Formula; System; Theory; Remark; Result
AlCl₃ on H-terminated diamond(100)-(2×1), one H per dimer atom; undissociated, 0.99 molecules/nm²; r2SCAN+rVV10; -; "minimum non-bonding separation of adsorbate Al from surface H 2.34 angstrom; largest change in aluminum-chlorine bond length on adsorption 0.012 angstrom"
AlMe3 adsorbed on Co(0001), with a full layer of H in fcc hollows; coverage 1.19 per nm², intact; r2SCAN+rVV10; -; "minimum non-bonding separation of adsorbate Al from surface H 2.39 angstrom; largest change in aluminum-carbon bond length on adsorption 0.010 angstrom"
Al(NMe2)3 adsorbed on Si(100)-(2×1), with one H on each dimer atom; coverage 0.85 per nm², intact; r2SCAN+rVV10; at best metastable, as a reacted form is lower in r2SCAN+rVV10; "minimum non-bonding separation of adsorbate Al from surface H 2.54 angstrom; largest change in aluminum-nitrogen bond length on adsorption 0.010 angstrom"